DFT results

At the PBE level, Lu2Co12Ge7 (space group P-6) shows a magnetic moment per atom of 0.11 μ_B/atom. According to r2SCAN, BaGd (space group Pm-3m) (under biaxial strain of +2% in the (001) plane, other dimensions fixed) has a magnetic moment per atom of 3.96 μ_B/atom. According to PBE, CoPtAl2 (space group P4/mmm) (external pressure of 6 GPa) has a magnetic moment per atom of 0.18 μ_B/atom. According to PBEsol, NaLiVO2 (space group Pm) has a magnetic moment per atom of 0.00 μ_B/atom. According to r2SCAN, FePtPd2 (space group Fm-3m) (at 8 GPa) has a magnetic moment per atom of 1.03 μ_B/atom. According to PBEsol, TaRuCoNi (space group F-43m) has a magnetic moment per atom of 0.48 μ_B/atom. At the r2SCAN level, RuFeGa2 (space group P4/mmm) (external pressure of 6 GPa) (remark: doubtful) shows a magnetic moment per atom of 0.53 μ_B/atom. At the r2SCAN level, CuCoAsO4 (space group Cmcm) shows a magnetic moment per atom of 0.00 μ_B/atom. According to HSE06, HfVSe4 (space group Cmmm) (+2% uniaxial strain parallel to [100]) (remark: doubtful: the run may have ended in a false, metastable or unconverged electronic or spin state) has a magnetic moment per atom of 0.17 μ_B/atom. According to WC, Sb2TiAlO6 (space group Pmm2) (external pressure of 7.5 GPa) has a magnetic moment per atom of 0.05 μ_B/atom. At the LDA level, FeCo3S8 (space group R-3) (ε_biax = -1% in the (0001) plane) shows a magnetic moment per atom of 0.21 μ_B/atom. At the revPBE level, MnCoS (space group P-43m) shows a magnetic moment per atom of 1.17 μ_B/atom.